{"compound": "orthorhombic Co-Sn compound CoSn₄", "space_group": "Ccce", "system": "(110) facet, 5.4 Å film", "method": "DFT (PBEsol)", "vacuum work function [eV]": 4.38}
{"compound": "tetragonal Ti-Ag compound Ti₂Ag", "space_group": "I4/mmm", "system": "(101) facet, 14.1 Å film", "method": "r2SCAN+SOC", "vacuum work function [eV]": 3.36}
{"compound": "monoclinic scandium hafnium zirconium nitride (ScHf₂Zr₃N₆)", "space_group": "C2/m", "system": "(010) facet, 14.4 Å film", "method": "r2SCAN meta-GGA", "vacuum work function [eV]": 2.95}
{"compound": "hexagonal Co-Sn compound CoSn₈", "space_group": "P6̄2m", "system": "(101̄0) facet, 20.8 Å film", "method": "HSE06 hybrid DFT", "vacuum work function [eV]": 4.30}
{"compound": "tetragonal Rh-Pt-Ni compound RhPtNi₂", "space_group": "I4̄m2", "system": "(100) facet, 3.6 Å film", "method": "TASK", "vacuum work function [eV]": 4.68}
{"compound": "tetragonal Ru-Ir compound RuIr₄", "space_group": "I4/m", "system": "(110) facet, 17.1 Å film", "method": "SCAN+rVV10", "vacuum work function [eV]": 5.16}
{"compound": "cobalt platinum silicide (Co₂PtSi₂)", "system": "(100) film, about 13 Å thick (on the ordered crystal's own axes)", "method": "OFR2", "vacuum work function [eV]": 4.82}
{"compound": "trigonal AgGa₂S₅Sb", "space_group": "P3m1", "system": "sheet, 1 layer", "method": "r2SCAN+D3(BJ)", "remark": "doubtful", "vacuum work function [eV]": 3.87}
{"compound": "tetragonal Ti-Pd compound TiPd₈", "space_group": "I4/mmm", "system": "(001) facet, 3.9 Å film", "method": "r2SCAN meta-GGA", "vacuum work function [eV]": 4.87}
{"compound": "La3AuZn2", "system": "(110) film, about 8 Å thick, with Cu for the outermost Au", "method": "HSE06 hybrid DFT", "vacuum work function [eV]": 3.01}
{"compound": "rhombohedral Sc-Zn-Al compound Sc₄Zn₃Al", "space_group": "R3̄m", "system": "(112̄0) facet, 4.7 Å film", "method": "DFT (PBEsol)", "vacuum work function [eV]": 3.62}
{"compound": "trigonal molybdenum cobalt nickel silicide (Mo₂CoNi₂Si₄)", "space_group": "P3̄m1", "system": "(101̄0) facet, 9.8 Å film", "method": "SG4", "vacuum work function [eV]": 4.49}
{"compound": "La4Sc", "space_group": "I4/mmm", "system": "(101) surface, 3.6 Å film", "method": "DFT-LDA", "vacuum work function [eV]": 3.09}
{"compound": "tetragonal Nb-V-Mo compound NbV₂Mo", "space_group": "P4/mmm", "system": "(110) facet, 6.5 Å film", "method": "HSE06 hybrid DFT", "vacuum work function [eV]": 4.77}
{"compound": "Sr-Ni-Cu compound Sr₂NiCu", "system": "(10-10) film, about 7 Å thick (on the ordered crystal's own axes)", "method": "SCAN+rVV10", "vacuum work function [eV]": 2.94}
{"compound": "Ca-Ga-Al compound Ca₂Ga₃Al", "system": "(010) film, about 9 Å thick (on the ordered crystal's own axes)", "method": "r2SCAN-L", "vacuum work function [eV]": 3.74}
{"compound": "monoclinic CGe₄", "space_group": "C2/m", "system": "(110) facet, 10.8 Å film", "method": "DFT (PBEsol)", "vacuum work function [eV]": 4.37}
{"compound": "orthorhombic cesium palladium sulfide (Cs₂Pd₃S₄)", "space_group": "Fmmm", "system": "(110) facet, 8.1 Å film", "method": "DFT (PBEsol)", "remark": "doubtful: a missing or small moment may come from starting with too little spin, or none", "vacuum work function [eV]": 4.26}
{"compound": "orthorhombic Ba-Sr compound Ba₃Sr", "space_group": "Cmcm", "system": "(001) facet, 10.3 Å film", "method": "HSE12s", "vacuum work function [eV]": 2.41}
{"compound": "monoclinic Ta-Co-Cu compound Ta₂Co₃Cu₃", "space_group": "Cm", "system": "(010) facet, 3.6 Å film", "method": "HSE06 hybrid DFT", "remark": "doubtful", "vacuum work function [eV]": 4.01}
{"compound": "Sc4RhPd3", "space_group": "P4/mmm", "system": "(110) surface, 4.5 Å film", "method": "r2SCAN meta-GGA", "vacuum work function [eV]": 3.47}
{"compound": "CoPtCuAl5", "system": "(110) film, about 8 Å thick", "method": "MS-PBEl", "remark": "doubtful", "vacuum work function [eV]": 4.59}
{"compound": "MgPd5Al4", "space_group": "P4/mmm", "system": "(110) surface, 8.6 Å film", "method": "HSE06 hybrid DFT", "vacuum work function [eV]": 4.63}
{"compound": "monoclinic Pt-Pd-Cu compound Pt₅PdCu₆", "space_group": "P2/m", "system": "(001) facet, 6.5 Å film", "method": "HSE06 hybrid DFT", "vacuum work function [eV]": 5.28}
{"compound": "RhNi3Si2", "space_group": "Pmc21", "system": "(110) surface, 9.6 Å film", "method": "optPBE-vdW", "vacuum work function [eV]": 4.83}
{"compound": "W-Mo compound WMo", "system": "(100) film, about 8 Å thick, with Ru for the outermost Mo", "method": "TASK", "vacuum work function [eV]": 3.41}
{"compound": "trigonal Pt-Ag compound Pt₂Ag", "space_group": "P3̄m1", "system": "(101̄1) facet, 13.6 Å film", "method": "optB86b-vdW", "vacuum work function [eV]": 5.37}
{"compound": "Ta-Rh compound Ta₈Rh", "system": "(110) film, about 14 Å thick, with Mo for the outermost Ta", "method": "r2SCAN meta-GGA", "vacuum work function [eV]": 4.67}
{"compound": "tetragonal Pt-Ni-Cu compound Pt₅NiCu₄", "space_group": "P4/mmm", "system": "(110) facet, 3.8 Å film", "method": "HSE06 hybrid DFT", "remark": "doubtful", "vacuum work function [eV]": 5.24}
{"compound": "tetragonal La-Rh-Pt-Al compound LaRhPtAl₂", "space_group": "P4/nmm", "system": "(100) facet, 4.3 Å film", "method": "r2SCAN meta-GGA", "vacuum work function [eV]": 2.66}
{"compound": "orthorhombic AlAsGaN", "space_group": "P222₁", "system": "(110) facet, 10.7 Å film", "method": "DFT (PBEsol)", "remark": "doubtful", "vacuum work function [eV]": 4.75}
{"compound": "ScZrRuGa", "space_group": "P4mm", "system": "(110) surface, 6.9 Å film", "method": "DFT (PBEsol)", "vacuum work function [eV]": 4.13}